When the aqueous reaction H14F2Si10 (SMILES F[Si]1(F)[SiH]2[SiH2][SiH]3[SiH2][SiH]([SiH2]2)[SiH2][SiH]1[SiH2]3) + NH2OH → H17F2NOSi10 (SMILES NO[Si](F)(F)[SiH]1[SiH2][SiH]2[SiH2][SiH2][SiH2][SiH]([SiH2]2)[SiH2]1) (undissociated molecules at 1 mol/L in pure water, no explicit solvent) is calculated with r2SCAN-D4/SMD//B3LYP-D4 (remark: checked against only a few measurements), the Gibbs energy of reaction at 25 °C is -62.5 kJ/mol.
We ran ωB97M-V/C-PCM//B3LYP-D4 on the aqueous reaction H2O + H16GeSi9 (SMILES [SiH2]1[SiH]2[SiH2][SiH]3[SiH2][SiH]1[SiH2][SiH]([SiH2]2)[GeH2]3) → H18GeOSi9 (SMILES [OH][GeH2][SiH]1[SiH2][SiH]2[SiH2][SiH2][SiH2][SiH]([SiH2]2)[SiH2]1) (1 mol dm⁻³ in pure water, undissociated forms, no explicit solvent) (remark: checked against only a few measurements) and found that its Gibbs energy of reaction at 25 °C is 48.5 kJ/mol.
When the aqueous reaction H3PO4 + Sc(OH)2(NHScCl2(H2O))(H2O) → ScCl2(OP(O)(OH)2)(H2O) + Sc(OH)2(NH2)(H2O) (1 mol dm⁻³ in pure water, undissociated forms, no explicit solvent) is calculated with r2SCAN-D4/SMD//B3LYP-D4 (remark: checked against only a few measurements), the Gibbs energy of reaction at 25 °C is -75.3 kJ/mol.
We ran ωB97M-V/SMD//B3LYP-D4 on the aqueous reaction H15FSi10 (SMILES F[Si]12[SiH2][SiH]3[SiH2][SiH]([SiH2][SiH]([SiH2]3)[SiH2]1)[SiH2]2) + S(O)2(OH)(OOH) → H15FOSi10 (SMILES F[Si]12O[SiH2][SiH]3[SiH2][SiH]([SiH2][SiH]([SiH2]3)[SiH2]1)[SiH2]2) + H2SO4 (undissociated molecules at 1 mol/L in pure water, no explicit solvent) (remark: checked against only a few measurements) and found that its Gibbs energy of reaction at 25 °C is -521.7 kJ/mol and its electronic energy of reaction is -525.7 kJ/mol.
We ran ωB97M-V/C-PCM//B3LYP-D4 on the HF + SiH₂(OH)₂ reaction yielding SiHF(OH)₂ + H₂ in water (1 mol dm⁻³ in pure water, undissociated forms, no explicit solvent) (remark: checked against only a few measurements) and found that its Gibbs energy of reaction at 25 °C is -132.3 kJ/mol.
When the aqueous-phase reaction H₂O₂ + Si(OH)₃(Ge(GeH₃)₃) -> H₂O + Si(OH)₃(OGe(GeH₃)₃) (1 mol dm⁻³ in pure water, undissociated forms, no explicit solvent) is calculated with LC-ωPBE-D3(BJ)/SMD//B3LYP-D4 (remark: checked against only a few measurements), the Gibbs energy of reaction at 25 °C is -442.4 kJ/mol.
We ran PBE0-D3(BJ)/SMD//B3LYP-D4 on Si(OH)₃(OC(O)(CH₃)) + HF → CH₃COOH + SiF(OH)₃ (in water) (1 mol dm⁻³ in pure water, undissociated forms, no explicit solvent) (remark: checked against only a few measurements; the continuum hydrates HF too weakly) and found that its Gibbs energy of reaction at 25 °C is -57.8 kJ/mol.
We ran PBE0-D3(BJ)/SMD//B3LYP-D4 on the H₂O₂ + SiF(OH)₂(CH₂SiH₃) reaction yielding H₂O + SiF(OH)₂(OCH₂SiH₃) in water (1 mol dm⁻³ in pure water, undissociated forms, no explicit solvent) (remark: checked against only a few measurements) and found that its Gibbs energy of reaction at 25 °C is -292.4 kJ/mol.
We ran DLPNO-CCSD(T)/CBS//B3LYP-D4 plus ωB97M-V/SMD solvation on the Br₂ + Ge(OH)₂(GeH₃)₂ reaction yielding GeH₃Br + GeBr(OH)₂(GeH₃) in water (1 mol dm⁻³ in pure water, undissociated forms, no explicit solvent) (remark: checked against only a few measurements) and found that its Gibbs energy of reaction at 25 °C is -246.2 kJ/mol.
When the aqueous reaction Si(OH)3(OC(O)(CH3)) + H3PO4 → CH3COOH + Si(OH)3(OP(O)(OH)2) (1 mol dm⁻³ in pure water, undissociated forms, no explicit solvent) is calculated with PBE0-D3(BJ)/SMD//B3LYP-D4 (remark: checked against only a few measurements), the Gibbs energy of reaction at 25 °C is -17.9 kJ/mol.
When the H₂O + Ti(OH)₃(NHTiF₃) reaction yielding Ti(OH)₃(NH₂) + TiF₃(OH) in water (1 mol dm⁻³ in pure water, undissociated forms, no explicit solvent) is calculated with LC-ωPBE-D3(BJ)/SMD//B3LYP-D4 (remark: checked against only a few measurements), the Gibbs energy of reaction at 25 °C is -92.1 kJ/mol.
We ran ωB97M-V/C-PCM//B3LYP-D4 on HF + Ga(OH)₂(NHGaCl₂(H₂O))(H₂O) = Ga(OH)₂(NH₂)(H₂O) + GaFCl₂(H₂O) (aqueous, left to right) (1 mol dm⁻³ in pure water, undissociated forms, no explicit solvent) (remark: checked against only a few measurements) and found that its Gibbs energy of reaction at 25 °C is -27.8 kJ/mol.
When the transformation of CH₃COOH + Si(OH)(NHSiH₃)₃ into Si(OH)(NHSiH₃)₂(OC(O)(CH₃)) + SiH₃(NH₂) with H2O as the solvent (1 mol dm⁻³ in pure water, undissociated forms, no explicit solvent) is calculated with r2SCAN-D4/SMD//B3LYP-D4 (remark: checked against only a few measurements), the Gibbs energy of reaction at 25 °C is -16.9 kJ/mol.
We ran ωB97M-V/SMD//B3LYP-D4 on the aqueous reaction HF + Si(OH)2(OSiH3)(CH2CH2CH2NH2) → SiF(OH)2(CH2CH2CH2NH2) + SiH3(OH) (undissociated molecules at 1 mol/L in pure water, no explicit solvent) (remark: checked against only a few measurements; the continuum hydrates HF too weakly) and found that its Gibbs energy of reaction at 25 °C is -34.3 kJ/mol and its electronic energy of reaction is -27.2 kJ/mol.
When the aqueous reaction HF + GeF(OH)2(GeH3) → GeH4 + GeF2(OH)2 (undissociated molecules at 1 mol/L in pure water, no explicit solvent) is calculated with DLPNO-CCSD(T)/CBS//B3LYP-D4 plus ωB97M-V/SMD solvation (remark: checked against only a few measurements; the continuum hydrates HF too weakly), the Gibbs energy of reaction at 25 °C is -9.3 kJ/mol.
When the aqueous reaction Si(OH)2(OSiH3)(CH2NH2) + H3PO4 → Si(OH)2(CH2NH2)(OP(O)(OH)2) + SiH3(OH) (undissociated molecules at 1 mol/L in pure water, no explicit solvent) is calculated with r2SCAN-D4/SMD//B3LYP-D4 (remark: checked against only a few measurements), the Gibbs energy of reaction at 25 °C is -57.5 kJ/mol.
We ran ωB97M-V/C-PCM//B3LYP-D4 on the HCl + Cd(OH)(SH)(H₂O)₂ reaction yielding H₂S + CdCl(OH)(H₂O)₂ in water (1 mol dm⁻³ in pure water, undissociated forms, no explicit solvent) (remark: checked against only a few measurements) and found that its Gibbs energy of reaction at 25 °C is -44.9 kJ/mol.
We ran PBE0-D3(BJ)/SMD//B3LYP-D4 on the aqueous-phase reaction [SiF₃(SiH₂BH₃)]⁻ + CH₃C(O)OOH → [SiF₃(OSiH₂BH₃)]⁻ + CH₃COOH (1 mol dm⁻³ in pure water, undissociated forms, no explicit solvent) (remark: checked against only a few measurements) and found that its Gibbs energy of reaction at 25 °C is -502.2 kJ/mol.